Calculated properties

W-Mo compound W4Mo3 in R-3m / HSE / electronic DOS in a window of about ±0.2 eV centered on the Fermi energy 0.362 states/eV per atom
V-In compound V3In in Cmcm, on the lattice of V3Al / optB88-vdW / electronic DOS in a window of about ±0.2 eV centered on the Fermi energy 0.799 states/eV per atom